Computed values

| crystal | space group | system | experimental value | method | result |
|---|---|---|---|---|---|
| D019 Mg0.75Cd0.25 | - | - | - | r²SCAN | density of states at the Fermi level 0.28 per eV per atom |
| K2Dy2NpSe6 | C2/m | - | - | r2SCAN+rVV10 shifted to the HSE06 gap | refractive index in the long-wavelength limit 2.25; electronic dielectric constant 5.07; 589 nm refractive index 2.40; long-wavelength birefringence 0.200; Δn(589 nm) 0.279; E_onset (direct absorption, α = 1/μm) 2.72 eV |
| CoGeNiTi | I-4m2 | - | - | r²SCAN | ρλ along the worst axis 32.2 ×10⁻¹⁶ Ω m²; spin polarization of the current 27 % |
| AlCu | C2/m | - | - | r²SCAN | real part ε_1 of the complex permittivity for 633 nm light -6.2; ε_2 at 633 nm 39 |
| CuAl5Te8 | P-42m | - | - | r2SCAN+rVV10 | formation energy per atom -0.48 eV/atom |
| Zr6InSn | P-6m2 | 119Sn Mössbauer spectrum | - | r²SCAN | chemical isomer shift of tin relative to SnO2 or CaSnO3 1.51 mm/s; electric quadrupole splitting at the tin nucleus -0.06 mm/s; Sn-site V_zz 0.67 ×10²¹ V/m²; EFG asymmetry (Sn) 0.00 |
| ZrIr5 | Cmmm | - | - | r²SCAN | Zr 4d contribution to N(E_F) in states per eV per Zr atom 0.34; Ir 5d contribution to N(E_F) in states per eV per Ir atom 0.90 |
| RhPTe | Pbca | - | - | HSE06 | calculated lowest direct bandgap 1.44 eV; calculated E_g^SOC 1.07 eV; calculated min. direct gap (incl. SOC) 1.41 eV |
| Ni3ScSi2 | P6/mmm | - | - | r²SCAN | total magnetic moment per atom 0.12 μB/atom |
| Be2CrF8Rb | R-3 | - | - | r2SCAN+U | formation energy relative to the convex hull 6 meV per atom; crystallographic density D_x 3.17 g/cm^3 |
| La2O3 | R-3c | - | La2O3 (A-type hexagonal, P-3m1): bulk modulus = 113 GPa | r²SCAN | pressure coefficient of the band gap dE_g/dP 5.2 meV/GPa; calculated ∂E_g/∂(ln V) -0.49 eV; calculated derivative of the smallest direct gap with respect to ln V -1.15 eV; inverse volume compressibility 95.9 GPa |
| C14H18N2O | P-1 | - | - | r2SCAN+rVV10 | elastic stiffness constant C44 4.1 GPa; elastic stiffness constant C55 6.3 GPa; elastic stiffness constant C66 8.2 GPa; elastic stiffness constant C14 -0.6 GPa; elastic stiffness constant C15 1.5 GPa; elastic stiffness constant C16 -4.6 GPa |
| CuLaO3 | Pbcm | - | - | r²SCAN | avg. Bader charge (La) 2.19 e; avg. Bader charge (Cu) 1.24 e; avg. Bader charge (O) -1.14 e |
| Cs3HoS6Y2 | C2/m | - | - | r2SCAN+rVV10 | electron density-of-states effective mass 1.2 m₀; CB effective density of states at room temperature 3.2e+19 per cm³; E_CB2 − E_CB1 0.58 eV; effective mass (holes) 1.0 m₀; valence-band density-of-states effective mass 1.9 m₀; N_v at room temperature 6.8e+19 per cm³ |
| Bi2Li3PmS6 | C2/m | - | - | r²SCAN | formation energy per atom -1.25 eV/atom |
| CoCuSc2 | Fm-3m | - | - | r²SCAN | imaginary part of the interband dielectric function at 3 eV 8.5; imaginary part of the interband dielectric function at 5 eV 7.3 |
| LaCu2Sb2O4S2 | I4/mmm | - | - | r2SCAN+rVV10 | reflectivity (450 nm) 24 %; reflectivity (550 nm) 26 %; reflectivity (633 nm) 24 %; reflectivity (650 nm) 24 % |
| AgCrSe2 | R3m | - | - | r2SCAN shifted to the HSE06 gap | refractive index in the long-wavelength limit 3.44; electronic dielectric constant 11.8; 589 nm refractive index 3.84; long-wavelength birefringence 0.090; Δn(589 nm) 0.189; E_onset (direct absorption, α = 1/μm) 1.46 eV |
| Cs9Tl4O3 | I23 | - | - | r²SCAN | number of electrons in occupied 2p states per O atom 5.4; occupied O 2p band center relative to the Fermi level -1.27 eV |
| C12H12F5NO4Ti | P-1 | - | - | r2SCAN+rVV10 | number of electrons in occupied 2p states per N atom 3.4; occupied N 2p band center relative to the valence band maximum -4.73 eV; number of electrons in occupied 1s states per H atom 0.7; occupied H 1s band center relative to the valence band maximum -5.31 eV; number of electrons in occupied 3d states per Ti atom 2.1; occupied Ti 3d band center relative to the valence band maximum -3.36 eV |
| thiourea phase I (CH4N2S) | - | - | - | HSE06 | calculated band-gap energy 4.47 eV |
| Sb2CNS3F11 | P-1 | 121Sb Mössbauer spectrum | - | r2SCAN+rVV10 | ⟨δ⟩ relative to InSb 9.63 mm/s |
| ordered Hf2Ge0.5Si0.5C | P-6m2 | - | - | r²SCAN | reflectivity (450 nm) 51 %; reflectivity (550 nm) 50 %; reflectivity (633 nm) 49 %; reflectivity (650 nm) 48 % |
| Au2MgO4Pt | P2/m | - | - | r²SCAN | electron density-of-states effective mass 1.3 m₀; CB effective density of states at room temperature 3.9e+19 per cm³; E_CB2 − E_CB1 1.40 eV; effective mass (holes) 0.40 m₀; valence-band density-of-states effective mass 0.53 m₀; N_v at room temperature 9.7e+18 per cm³ |
| Co5MoTi6 | Immm | - | - | r²SCAN | J_s 0.22 T; spin polarisation at the Fermi level 60 % |
| MgO7S2 | P-1 | - | - | r²SCAN | avg. Bader charge (Mg) 1.80 e; avg. Bader charge (S) 4.05 e; avg. Bader charge (O) -1.41 e |
| CaCuBi | P63/mmc | - | - | r2SCAN+rVV10 | avg. Bader charge (Ca) 1.42 e; avg. Bader charge (Cu) -0.28 e; avg. Bader charge (Bi) -1.13 e |
| Al4La2MgPt3 | P-4m2 | - | - | r²SCAN | La 5d contribution to N(E_F) in states per eV per La atom 0.94; La 4f contribution to N(E_F) in states per eV per La atom 0.086; Pt 5d contribution to N(E_F) in states per eV per Pt atom 0.27; Al 3p contribution to N(E_F) in states per eV per Al atom 0.67 |
| F2Pd | P2_1/c | - | - | r²SCAN | calculated lowest direct bandgap 1.06 eV |
| Br2I4Rb2Re | C2/m | - | - | r2SCAN+rVV10 | average Bader volume of Rb 29.1 Å^3; average Bader volume of Re 16.5 Å^3; average Bader volume of I 45.9 Å^3; average Bader volume of Br 36.4 Å^3 |
| Fe5Ni4 | I4/mmm | - | - | r²SCAN | volume dependence of the magnetic moment, ∂ln m/∂ln V 0.49; inverse volume compressibility 189 GPa |
| Ag2Al10Sr | Fmmm | - | - | r²SCAN | Drude plasma energy ħΩ_p 6.14 eV; root-mean-square Fermi velocity 8.80 ×10⁵ m/s; product of electrical resistivity ρ and carrier mean free path λ 12.3 ×10⁻¹⁶ Ω m²; minimum plasma frequency 4.93 eV; largest intraband plasma frequency 7.29 eV; resistivity–mean free path product along the best axis 9.16 ×10⁻¹⁶ Ω m² |